DFT results

[r²SCAN] O vacancy with added H and F near the interface of monoclinic HfO2(001) on amorphous SiO2, z = 0.7 Å into m-HfO2, with z = 0 at interface 1 (remark: one site in one model; the same calculation in HSE06 missed its lab check): transition level above valence band of monoclinic HfO2 (+2/0) = 2.79 eV